Calculated properties

compound & symmetry & theory & remark & top zone-centre optical mode [cm-1] \\
\hline
CdInPTe & R3m & PET-OMAD-S (machine-learned potential) & without LO-TO splitting & 285 \\